{"compound": "Ca2CuZn3", "space_group": "#166", "method": "HSE06", "density of electronic states g(E) within roughly 0.2 eV on either side of the Fermi level [states/eV per atom]": 0.470}
{"compound": "Ti2PtAu", "space_group": "#65", "method": "HISS", "density of electronic states g(E) within roughly 0.2 eV on either side of the Fermi level [states/eV per atom]": 0.697, "⟨v_F⟩ [10⁵ m/s]": 4.784}